Relaxed structures from a DFT study of these cases:
- Co(CO)3(NO) adsorbed on a full inhibitor layer of aniline (bound by aniline → C6H6N* + ½ H2; 4.5 per nm²) on bare TiN(100)
- the reaction Co(CO)3(NO) → O* + C3CoNO3* at a full inhibitor layer of aniline (bound by aniline → C6H6N* + ½ H2; 4.5 per nm²) on bare TiN(100)
- the reaction Co(CO)3(NO) → Co(CO)3* + NO* at a full inhibitor layer of aniline (bound by aniline → C6H6N* + ½ H2; 4.5 per nm²) on bare TiN(100)
- the reaction [C6H6N]* + Co(CO)3(NO) → [C6H6N]Co(CO)2(NO)* + CO at a full inhibitor layer of aniline (bound by aniline → C6H6N* + ½ H2; 4.5 per nm²) on bare TiN(100)
- Co(CO)3(NO) adsorbed on a full inhibitor layer of aniline (bound by aniline → C6H6N* + ½ H2; 4.5 per nm²), less one molecule per cell, on bare TiN(100)
- the reaction Co(CO)3(NO) → O* + C3CoNO3* at a full inhibitor layer of aniline (bound by aniline → C6H6N* + ½ H2; 4.5 per nm²), less one molecule per cell, on bare TiN(100)

They can include metastable forms and reference structures, such as a clean host or a free molecule. Learned potentials proposed many of the starting structures, and made any amorphous part.

A slab (C51CoH48N89O4Ti80), relaxed in r2SCAN+rVV10 with the first 80 atoms held:
273
Lattice="13.3585 0 0 0 13.3585 0 0 0 32.5" pbc="T T F"
N 0 0 6
N 6.679 0 6
Ti 4.676 0.668 6
Ti 11.355 0.668 6
N 2.672 1.336 6
N 9.351 1.336 6
Ti 0.668 2.004 6
Ti 7.347 2.004 6
N 5.343 2.672 6
N 12.023 2.672 6
Ti 3.34 3.34 6
Ti 10.019 3.34 6
N 1.336 4.008 6
N 8.015 4.008 6
Ti 6.011 4.676 6
Ti 12.691 4.676 6
N 4.008 5.343 6
N 10.687 5.343 6
Ti 2.004 6.011 6
Ti 8.683 6.011 6
N 0 6.679 6
N 6.679 6.679 6
Ti 4.676 7.347 6
Ti 11.355 7.347 6
N 2.672 8.015 6
N 9.351 8.015 6
Ti 0.668 8.683 6
Ti 7.347 8.683 6
N 5.343 9.351 6
N 12.023 9.351 6
Ti 3.34 10.019 6
Ti 10.019 10.019 6
N 1.336 10.687 6
N 8.015 10.687 6
Ti 6.011 11.355 6
Ti 12.691 11.355 6
N 4.008 12.023 6
N 10.687 12.023 6
Ti 2.004 12.691 6
Ti 8.683 12.691 6
Ti 0 0 8.112
Ti 6.679 0 8.112
N 4.676 0.668 8.112
N 11.355 0.668 8.112
Ti 2.672 1.336 8.112
Ti 9.351 1.336 8.112
N 0.668 2.004 8.112
N 7.347 2.004 8.112
Ti 5.343 2.672 8.112
Ti 12.023 2.672 8.112
N 3.34 3.34 8.112
N 10.019 3.34 8.112
Ti 1.336 4.008 8.112
Ti 8.015 4.008 8.112
N 6.011 4.676 8.112
N 12.691 4.676 8.112
Ti 4.008 5.343 8.112
Ti 10.687 5.343 8.112
N 2.004 6.011 8.112
N 8.683 6.011 8.112
Ti 0 6.679 8.112
Ti 6.679 6.679 8.112
N 4.676 7.347 8.112
N 11.355 7.347 8.112
Ti 2.672 8.015 8.112
Ti 9.351 8.015 8.112
N 0.668 8.683 8.112
N 7.347 8.683 8.112
Ti 5.343 9.351 8.112
Ti 12.023 9.351 8.112
N 3.34 10.019 8.112
N 10.019 10.019 8.112
Ti 1.336 10.687 8.112
Ti 8.015 10.687 8.112
N 6.011 11.355 8.112
N 12.691 11.355 8.112
Ti 4.008 12.023 8.112
Ti 10.687 12.023 8.112
N 2.004 12.691 8.112
N 8.683 12.691 8.112
Ti 4.7 0.65 10.222
Ti 11.379 0.651 10.221
N 2.678 1.329 10.237
N 9.358 1.329 10.237
Ti 0.67 2.003 10.231
Ti 7.35 2.003 10.23
N 5.338 2.677 10.241
N 12.018 2.678 10.242
Ti 3.312 3.354 10.222
Ti 9.991 3.355 10.221
Ti 6.056 4.687 10.229
Ti 12.736 4.687 10.229
N 4.007 5.343 10.248
N 10.687 5.343 10.249
Ti 1.961 6.004 10.221
Ti 8.64 6.005 10.221
Ti 4.7 7.33 10.221
Ti 11.378 7.33 10.222
N 2.678 8.009 10.238
N 9.357 8.009 10.238
Ti 0.67 8.682 10.23
Ti 7.349 8.682 10.231
N 5.338 9.357 10.242
N 12.017 9.357 10.242
Ti 3.311 10.034 10.222
Ti 9.99 10.033 10.223
Ti 6.056 11.365 10.23
Ti 12.736 11.366 10.23
N 4.008 12.022 10.25
N 10.687 12.022 10.249
Ti 1.961 12.683 10.222
Ti 8.64 12.683 10.221
N 6.677 0.006 10.258
N 13.356 0.006 10.259
N 1.338 4.001 10.255
N 8.018 4.002 10.254
N 6.677 6.686 10.258
N 13.356 6.686 10.259
N 1.338 10.681 10.255
N 8.018 10.68 10.256
Ti 2.664 1.342 12.225
Ti 9.344 1.342 12.224
Ti 5.353 2.662 12.224
Ti 12.031 2.663 12.224
Ti 4.001 5.344 12.239
Ti 10.681 5.346 12.238
Ti 2.664 8.02 12.224
Ti 9.341 8.02 12.226
Ti 5.352 9.343 12.225
Ti 12.031 9.342 12.224
Ti 4.002 12.025 12.24
Ti 10.68 12.025 12.239
N 4.647 0.668 12.328
N 11.325 0.669 12.326
N 0.671 2.006 12.331
N 7.351 2.007 12.329
N 3.362 3.331 12.335
N 10.041 3.331 12.333
N 6.006 4.679 12.337
N 12.684 4.679 12.341
N 2.016 6.016 12.324
N 8.694 6.017 12.324
N 4.645 7.348 12.326
N 11.325 7.348 12.327
N 0.671 8.685 12.33
N 7.349 8.685 12.333
N 3.361 10.011 12.337
N 10.041 10.011 12.335
N 6.006 11.358 12.343
N 12.684 11.358 12.341
N 2.015 12.695 12.326
N 8.695 12.695 12.325
Ti 1.369 4.003 12.535
Ti 8.05 4.003 12.532
Ti 6.649 6.669 12.523
Ti 13.331 6.67 12.522
Ti 1.369 10.68 12.537
Ti 8.049 10.682 12.538
Ti 6.654 13.347 12.517
Ti 13.329 13.347 12.524
H 2.829 1.743 14.437
H 9.534 1.757 14.442
H 2.858 8.432 14.448
H 9.575 8.462 14.425
N 6.603 0.185 14.486
N 13.257 0.171 14.491
N 1.434 4.047 14.497
N 8.118 4.05 14.492
N 6.576 6.845 14.491
N 13.271 6.863 14.49
N 1.428 10.717 14.5
N 8.114 10.719 14.504
H 5.148 4.573 14.577
H 11.841 4.595 14.615
H 5.188 11.271 14.626
H 11.823 11.263 14.615
H 0.457 0.975 14.775
H 7.161 0.992 14.764
H 1.055 4.938 14.816
H 7.731 4.939 14.808
H 7.131 7.648 14.785
H 0.468 7.67 14.77
H 1.031 11.602 14.817
H 7.725 11.603 14.83
C 2.442 2.029 15.413
C 9.15 2.047 15.418
C 2.476 8.722 15.426
C 9.157 8.71 15.399
C 5.207 5.106 15.522
C 5.218 11.842 15.55
C 11.879 11.815 15.549
C 1.756 3.25 15.562
C 8.452 3.262 15.562
C 11.902 5.144 15.551
C 5.935 6.31 15.588
C 12.632 6.348 15.596
C 1.768 9.931 15.569
C 8.44 9.913 15.562
C 5.945 13.049 15.588
C 12.61 13.018 15.595
H 3.268 0.283 16.331
H 9.994 0.316 16.349
H 10.013 6.966 16.297
H 3.342 7.001 16.356
C 2.75 1.22 16.496
C 9.467 1.249 16.507
C 2.806 7.929 16.515
C 9.469 7.886 16.471
H 4.169 3.576 16.595
H 10.855 3.64 16.652
C 4.679 4.528 16.668
C 11.368 4.591 16.707
H 10.824 10.316 16.65
H 4.135 10.367 16.655
C 4.647 11.319 16.701
C 11.339 11.267 16.705
C 12.719 0.31 16.841
C 6.031 0.363 16.824
C 6.05 6.933 16.847
C 12.749 6.994 16.844
H 6.566 1.305 16.872
H 13.251 1.254 16.893
C 1.424 3.633 16.881
C 8.116 3.651 16.878
H 6.578 7.877 16.917
H 13.284 7.936 16.897
C 1.431 10.317 16.887
C 8.087 10.266 16.884
H 0.915 4.579 17.037
H 7.596 4.591 17.027
H 0.902 11.252 17.038
H 7.559 11.199 17.052
C 2.409 1.616 17.784
C 9.126 1.653 17.792
C 2.467 8.331 17.801
C 9.102 8.251 17.761
C 4.826 5.142 17.906
C 11.513 5.23 17.933
C 11.477 11.909 17.93
C 4.744 11.994 17.913
C 1.752 2.834 17.962
C 8.455 2.863 17.963
C 5.51 6.352 17.983
C 12.203 6.44 17.988
C 1.784 9.534 17.973
C 8.42 9.452 17.952
C 12.168 13.118 17.984
C 5.44 13.2 17.961
H 2.651 0.985 18.63
H 9.38 1.03 18.64
H 9.347 7.608 18.596
H 2.734 7.714 18.65
H 4.412 4.679 18.794
H 11.094 4.787 18.829
H 11.05 11.471 18.824
H 4.268 11.586 18.795
H 12.276 0.286 18.926
H 5.514 0.399 18.889
H 5.624 6.856 18.935
H 12.317 6.962 18.931
H 1.485 3.165 18.959
H 8.186 3.199 18.959
H 8.138 9.756 18.954
H 1.513 9.868 18.969
O 8.303 12.409 19.973
O 5.162 9.066 20.187
C 7.438 12.02 20.606
C 5.548 9.982 20.746
O 3.972 13.316 21.27
C 4.823 12.569 21.411
Co 6.139 11.393 21.658
N 6.56 11.096 23.212
O 6.849 10.88 24.306

A slab (C51CoH48N89O4Ti80), relaxed in r2SCAN+rVV10 with the first 80 atoms held:
273
Lattice="13.3585 0 0 0 13.3585 0 0 0 32.5" pbc="T T F"
N 0 0 6
N 6.679 0 6
Ti 4.676 0.668 6
Ti 11.355 0.668 6
N 2.672 1.336 6
N 9.351 1.336 6
Ti 0.668 2.004 6
Ti 7.347 2.004 6
N 5.343 2.672 6
N 12.023 2.672 6
Ti 3.34 3.34 6
Ti 10.019 3.34 6
N 1.336 4.008 6
N 8.015 4.008 6
Ti 6.011 4.676 6
Ti 12.691 4.676 6
N 4.008 5.343 6
N 10.687 5.343 6
Ti 2.004 6.011 6
Ti 8.683 6.011 6
N 0 6.679 6
N 6.679 6.679 6
Ti 4.676 7.347 6
Ti 11.355 7.347 6
N 2.672 8.015 6
N 9.351 8.015 6
Ti 0.668 8.683 6
Ti 7.347 8.683 6
N 5.343 9.351 6
N 12.023 9.351 6
Ti 3.34 10.019 6
Ti 10.019 10.019 6
N 1.336 10.687 6
N 8.015 10.687 6
Ti 6.011 11.355 6
Ti 12.691 11.355 6
N 4.008 12.023 6
N 10.687 12.023 6
Ti 2.004 12.691 6
Ti 8.683 12.691 6
Ti 0 0 8.112
Ti 6.679 0 8.112
N 4.676 0.668 8.112
N 11.355 0.668 8.112
Ti 2.672 1.336 8.112
Ti 9.351 1.336 8.112
N 0.668 2.004 8.112
N 7.347 2.004 8.112
Ti 5.343 2.672 8.112
Ti 12.023 2.672 8.112
N 3.34 3.34 8.112
N 10.019 3.34 8.112
Ti 1.336 4.008 8.112
Ti 8.015 4.008 8.112
N 6.011 4.676 8.112
N 12.691 4.676 8.112
Ti 4.008 5.343 8.112
Ti 10.687 5.343 8.112
N 2.004 6.011 8.112
N 8.683 6.011 8.112
Ti 0 6.679 8.112
Ti 6.679 6.679 8.112
N 4.676 7.347 8.112
N 11.355 7.347 8.112
Ti 2.672 8.015 8.112
Ti 9.351 8.015 8.112
N 0.668 8.683 8.112
N 7.347 8.683 8.112
Ti 5.343 9.351 8.112
Ti 12.023 9.351 8.112
N 3.34 10.019 8.112
N 10.019 10.019 8.112
Ti 1.336 10.687 8.112
Ti 8.015 10.687 8.112
N 6.011 11.355 8.112
N 12.691 11.355 8.112
Ti 4.008 12.023 8.112
Ti 10.687 12.023 8.112
N 2.004 12.691 8.112
N 8.683 12.691 8.112
Ti 4.7 0.651 10.222
Ti 11.379 0.651 10.222
N 2.678 1.329 10.236
N 9.357 1.329 10.237
Ti 0.67 2.003 10.231
Ti 7.35 2.003 10.231
N 5.338 2.678 10.241
N 12.017 2.678 10.241
Ti 3.311 3.354 10.222
Ti 9.99 3.354 10.222
Ti 6.056 4.686 10.229
Ti 12.735 4.686 10.229
N 4.008 5.343 10.249
N 10.687 5.343 10.249
Ti 1.961 6.005 10.221
Ti 8.64 6.004 10.221
Ti 4.7 7.331 10.222
Ti 11.379 7.331 10.222
N 2.678 8.009 10.237
N 9.357 8.009 10.238
Ti 0.67 8.682 10.231
Ti 7.35 8.682 10.231
N 5.338 9.357 10.241
N 12.017 9.357 10.242
Ti 3.311 10.033 10.222
Ti 9.991 10.034 10.222
Ti 6.056 11.365 10.229
Ti 12.736 11.365 10.23
N 4.008 12.022 10.249
N 10.687 12.022 10.249
Ti 1.961 12.684 10.221
Ti 8.64 12.684 10.221
N 6.677 0.006 10.258
N 13.356 0.006 10.259
N 1.338 4.002 10.255
N 8.018 4.002 10.255
N 6.677 6.686 10.259
N 13.356 6.686 10.259
N 1.338 10.681 10.256
N 8.018 10.681 10.255
Ti 2.663 1.342 12.224
Ti 9.342 1.342 12.225
Ti 5.353 2.663 12.224
Ti 12.032 2.663 12.224
Ti 4.002 5.346 12.238
Ti 10.681 5.345 12.238
Ti 2.662 8.021 12.225
Ti 9.343 8.021 12.225
Ti 5.353 9.343 12.224
Ti 12.032 9.343 12.225
Ti 4.001 12.025 12.238
Ti 10.681 12.025 12.238
N 4.646 0.669 12.327
N 11.326 0.668 12.327
N 0.671 2.006 12.33
N 7.351 2.006 12.33
N 3.361 3.332 12.333
N 10.041 3.331 12.334
N 6.006 4.679 12.342
N 12.684 4.679 12.341
N 2.015 6.016 12.324
N 8.695 6.016 12.324
N 4.646 7.348 12.327
N 11.325 7.348 12.327
N 0.671 8.685 12.331
N 7.351 8.685 12.331
N 3.362 10.011 12.334
N 10.041 10.011 12.335
N 6.006 11.358 12.341
N 12.685 11.358 12.343
N 2.016 12.695 12.325
N 8.695 12.695 12.324
Ti 1.37 4.004 12.531
Ti 8.05 4.002 12.535
Ti 6.651 6.668 12.523
Ti 13.329 6.668 12.522
Ti 1.371 10.682 12.537
Ti 8.05 10.682 12.536
Ti 6.651 13.347 12.518
Ti 13.33 13.346 12.523
H 2.882 1.778 14.415
H 9.563 1.763 14.439
H 9.557 8.444 14.444
H 2.904 8.457 14.422
N 6.589 0.175 14.487
N 13.27 0.177 14.49
N 1.436 4.047 14.495
N 8.119 4.04 14.498
N 6.589 6.856 14.49
N 13.264 6.852 14.49
N 1.439 10.717 14.502
N 8.117 10.723 14.498
H 5.158 4.588 14.612
H 11.828 4.585 14.613
H 5.151 11.269 14.604
H 11.833 11.271 14.624
H 0.473 0.981 14.769
H 7.148 0.978 14.772
H 1.044 4.93 14.819
H 7.727 4.925 14.82
H 0.466 7.655 14.773
H 7.147 7.662 14.772
H 1.044 11.597 14.829
H 7.726 11.609 14.816
C 2.486 2.044 15.394
C 9.159 2.035 15.413
C 2.491 8.711 15.398
C 9.159 8.722 15.419
C 5.222 5.134 15.549
C 11.892 5.133 15.549
C 5.211 11.816 15.54
C 8.45 3.244 15.562
C 1.778 3.251 15.555
C 5.952 6.338 15.596
C 12.624 6.336 15.595
C 1.774 9.913 15.559
C 8.45 9.931 15.565
C 11.897 11.823 15.557
C 5.946 13.018 15.589
C 12.631 13.025 15.598
H 3.349 0.308 16.299
H 10.008 0.3 16.333
H 3.35 6.97 16.298
H 10.011 6.992 16.346
C 2.814 1.234 16.469
C 9.471 1.227 16.496
C 2.808 7.891 16.471
C 9.475 7.92 16.505
H 4.157 10.314 16.637
H 4.18 3.627 16.65
H 10.844 3.63 16.651
C 4.692 4.578 16.706
C 11.359 4.58 16.706
H 10.845 10.327 16.665
C 4.672 11.263 16.694
C 11.361 11.276 16.716
C 6.06 0.303 16.839
C 12.748 0.317 16.843
C 6.071 6.982 16.844
C 12.741 6.981 16.843
H 6.596 1.243 16.895
H 13.284 1.259 16.892
C 1.445 3.621 16.878
C 8.103 3.617 16.88
H 6.603 7.924 16.898
H 13.274 7.923 16.895
C 1.426 10.271 16.882
C 8.106 10.31 16.882
H 0.919 4.555 17.041
H 7.578 4.553 17.037
H 0.895 11.202 17.05
H 7.58 11.246 17.035
C 2.474 1.619 17.76
C 9.113 1.613 17.782
C 2.446 8.26 17.761
C 9.121 8.312 17.791
C 4.839 5.214 17.934
C 11.506 5.217 17.933
C 4.816 11.899 17.922
C 11.507 11.92 17.94
C 1.797 2.823 17.952
C 8.436 2.819 17.961
C 5.528 6.424 17.989
C 12.197 6.426 17.988
C 1.763 9.46 17.952
C 8.443 9.518 17.965
C 5.511 13.105 17.98
C 12.199 13.128 17.989
H 2.745 0.989 18.597
H 9.36 0.98 18.626
H 2.694 7.619 18.598
H 9.371 7.684 18.637
H 4.427 4.766 18.83
H 11.089 4.773 18.829
H 4.396 11.451 18.815
H 11.087 11.482 18.837
H 5.627 0.268 18.924
H 12.312 0.297 18.93
H 5.645 6.944 18.933
H 12.313 6.948 18.931
H 1.534 3.145 18.954
H 8.154 3.142 18.957
H 1.475 9.766 18.952
H 8.163 9.845 18.961
O 1.43 12.219 20.004
N 2.281 12.669 20.634
O 4.333 2.644 20.746
C 4.013 1.594 21.056
O 6.006 11.808 21.463
C 5.033 12.403 21.499
Co 3.498 13.31 21.524
C 3.182 0.131 23.269
O 2.958 0.239 24.383

A slab (C51CoH48N89O4Ti80), relaxed in r2SCAN+rVV10 with the first 80 atoms held:
273
Lattice="13.3585 0 0 0 13.3585 0 0 0 32.5" pbc="T T F"
N 0 0 6
N 6.679 0 6
Ti 4.676 0.668 6
Ti 11.355 0.668 6
N 2.672 1.336 6
N 9.351 1.336 6
Ti 0.668 2.004 6
Ti 7.347 2.004 6
N 5.343 2.672 6
N 12.023 2.672 6
Ti 3.34 3.34 6
Ti 10.019 3.34 6
N 1.336 4.008 6
N 8.015 4.008 6
Ti 6.011 4.676 6
Ti 12.691 4.676 6
N 4.008 5.343 6
N 10.687 5.343 6
Ti 2.004 6.011 6
Ti 8.683 6.011 6
N 0 6.679 6
N 6.679 6.679 6
Ti 4.676 7.347 6
Ti 11.355 7.347 6
N 2.672 8.015 6
N 9.351 8.015 6
Ti 0.668 8.683 6
Ti 7.347 8.683 6
N 5.343 9.351 6
N 12.023 9.351 6
Ti 3.34 10.019 6
Ti 10.019 10.019 6
N 1.336 10.687 6
N 8.015 10.687 6
Ti 6.011 11.355 6
Ti 12.691 11.355 6
N 4.008 12.023 6
N 10.687 12.023 6
Ti 2.004 12.691 6
Ti 8.683 12.691 6
Ti 0 0 8.112
Ti 6.679 0 8.112
N 4.676 0.668 8.112
N 11.355 0.668 8.112
Ti 2.672 1.336 8.112
Ti 9.351 1.336 8.112
N 0.668 2.004 8.112
N 7.347 2.004 8.112
Ti 5.343 2.672 8.112
Ti 12.023 2.672 8.112
N 3.34 3.34 8.112
N 10.019 3.34 8.112
Ti 1.336 4.008 8.112
Ti 8.015 4.008 8.112
N 6.011 4.676 8.112
N 12.691 4.676 8.112
Ti 4.008 5.343 8.112
Ti 10.687 5.343 8.112
N 2.004 6.011 8.112
N 8.683 6.011 8.112
Ti 0 6.679 8.112
Ti 6.679 6.679 8.112
N 4.676 7.347 8.112
N 11.355 7.347 8.112
Ti 2.672 8.015 8.112
Ti 9.351 8.015 8.112
N 0.668 8.683 8.112
N 7.347 8.683 8.112
Ti 5.343 9.351 8.112
Ti 12.023 9.351 8.112
N 3.34 10.019 8.112
N 10.019 10.019 8.112
Ti 1.336 10.687 8.112
Ti 8.015 10.687 8.112
N 6.011 11.355 8.112
N 12.691 11.355 8.112
Ti 4.008 12.023 8.112
Ti 10.687 12.023 8.112
N 2.004 12.691 8.112
N 8.683 12.691 8.112
Ti 4.717 0.623 10.216
Ti 11.379 0.646 10.21
N 2.688 1.319 10.237
N 9.356 1.329 10.23
Ti 0.677 1.987 10.206
Ti 7.352 2.023 10.231
N 5.341 2.678 10.248
N 12.023 2.673 10.233
Ti 3.321 3.356 10.22
Ti 9.995 3.356 10.205
N 1.343 3.997 10.245
Ti 6.041 4.711 10.244
Ti 12.741 4.681 10.215
N 10.69 5.34 10.238
Ti 1.976 6.008 10.219
Ti 8.638 6.008 10.217
Ti 11.392 7.32 10.201
N 2.671 8.012 10.239
N 9.347 8.01 10.236
Ti 0.683 8.69 10.223
N 5.338 9.36 10.194
N 12.014 9.354 10.238
Ti 9.976 10.032 10.215
Ti 12.721 11.37 10.217
N 10.677 12.021 10.248
Ti 1.987 12.649 10.24
Ti 8.623 12.686 10.225
N 6.682 0.008 10.251
N 8.014 4.011 10.253
N 4.01 5.356 10.266
N 0.001 6.682 10.251
N 6.664 6.699 10.277
Ti 4.681 7.388 10.336
Ti 7.277 8.699 10.294
Ti 3.376 10.016 10.262
N 1.333 10.678 10.259
N 8.003 10.681 10.272
N 4.018 12.014 10.287
N 0.008 13.355 10.256
Ti 6.026 11.332 10.353
Ti 2.686 1.339 12.214
Ti 9.362 1.355 12.21
Ti 5.361 2.675 12.225
Ti 12.031 2.657 12.213
Ti 10.692 5.329 12.22
Ti 9.38 7.993 12.21
Ti 12.008 9.338 12.209
N 3.273 10.015 12.22
Ti 10.674 12.034 12.234
N 4.662 0.664 12.343
N 11.322 0.666 12.306
N 0.686 1.994 12.263
N 7.368 2.038 12.315
N 3.362 3.308 12.32
N 10.059 3.321 12.295
N 12.685 4.658 12.338
Ti 3.996 5.304 12.309
N 1.981 5.995 12.283
N 8.707 6.016 12.287
N 4.646 7.29 12.316
N 11.334 7.336 12.325
N 7.476 8.636 12.308
N 0.596 8.695 12.327
N 10.021 10.02 12.32
N 12.649 11.364 12.328
N 6.112 11.512 12.305
N 2.021 12.685 12.324
N 8.704 12.707 12.33
N 6.009 4.693 12.373
Ti 2.556 7.972 12.408
Ti 13.336 0.037 12.518
Ti 1.353 3.963 12.503
Ti 8.077 4.028 12.526
Ti 13.296 6.637 12.535
Ti 8.009 10.637 12.548
Ti 4.029 12.026 12.506
Ti 6.637 6.744 12.586
Ti 1.246 10.691 12.624
Ti 6.688 0.034 12.66
Ti 4.281 9.502 13.838
N 2.823 8.438 14.228
O 4.175 11.314 14.212
H 9.834 8.561 14.332
N 13.304 0.519 14.426
H 9.471 1.638 14.445
N 1.463 3.877 14.439
H 7.197 1.316 14.529
H 2.976 1.59 14.45
N 8.42 4.142 14.453
O 3.728 5.468 14.453
N 13.336 6.732 14.501
N 8.08 10.622 14.526
N 1.33 10.962 14.543
H 1.982 11.748 14.494
N 6.699 0.425 14.581
H 0.493 1.348 14.637
H 11.872 4.463 14.596
N 6.829 6.855 14.563
H 11.786 11.698 14.635
H 8.168 5.085 14.744
H 7.327 7.729 14.737
H 1.029 4.743 14.755
H 0.613 7.485 14.776
H 7.599 11.439 14.9
H 5.738 4.433 15.019
C 3.656 6.359 15.208
C 9.53 8.825 15.341
C 2.717 2.018 15.419
C 9.325 2.096 15.422
C 2.006 3.228 15.517
C 8.844 3.41 15.535
C 12.699 0.056 15.566
C 12.12 4.891 15.562
C 12.866 6.082 15.626
C 8.677 9.925 15.555
C 11.889 12.27 15.555
H 12.875 9.344 15.707
C 6.561 6.261 15.791
H 5.66 11.607 15.761
C 6.314 0.279 15.908
C 5.939 5.008 15.911
Co 3.491 7.935 15.863
C 1.232 10.636 15.876
H 10.733 7.265 16.179
C 4.827 8.962 16.303
H 9.938 0.307 16.405
H 3.671 0.403 16.436
H 6.806 2.311 16.413
C 10.092 8.112 16.392
C 0.237 9.795 16.385
H 2.938 11.831 16.401
C 5.816 12.438 16.426
C 3.126 1.33 16.549
C 9.608 1.327 16.537
H 11.317 3.233 16.631
C 11.803 4.194 16.716
H 10.81 10.847 16.711
C 11.369 11.768 16.735
C 12.92 0.701 16.799
C 6.446 1.363 16.791
H 0.179 1.593 16.822
C 1.835 3.759 16.811
C 8.765 3.946 16.838
O 5.691 9.533 16.821
C 2.137 11.216 16.791
H 1.346 4.718 16.915
C 13.198 6.562 16.905
H 7.432 7.862 16.924
C 8.459 10.293 16.901
H 8.459 4.976 16.963
C 6.906 6.921 16.982
H 0.44 7.454 16.968
C 5.536 4.527 17.146
H 7.832 11.151 17.107
H 4.992 3.592 17.194
C 2.886 7.631 17.499
C 9.84 8.481 17.707
C 2.865 1.831 17.819
C 9.457 1.855 17.813
C 0.106 9.615 17.754
C 5.503 12.323 17.775
C 2.241 3.068 17.937
C 9.021 9.583 17.946
C 11.607 12.4 17.948
C 12.387 0.194 17.968
C 9.048 3.176 17.95
C 12.118 4.699 17.973
C 6.146 1.241 18.133
C 12.807 5.903 18.057
H 12.645 9.012 18.126
H 5.132 11.378 18.147
C 6.539 6.418 18.218
C 2.012 11.01 18.151
C 5.817 5.232 18.31
H 10.272 7.914 18.523
C 5.68 0.034 18.643
O 2.638 7.329 18.578
C 0.982 10.217 18.647
H 9.658 1.237 18.679
H 3.172 1.273 18.693
H 6.277 2.101 18.78
H 2.716 11.484 18.827
H 12.589 0.703 18.905
H 2.062 3.504 18.914
H 8.948 3.622 18.934
H 11.845 4.146 18.863
H 11.209 11.981 18.865
H 13.09 6.315 19.02
H 8.817 9.9 18.963
H 6.803 6.974 19.111
H 5.487 4.858 19.272
H 0.863 10.068 19.713
H 5.447 13.29 19.697
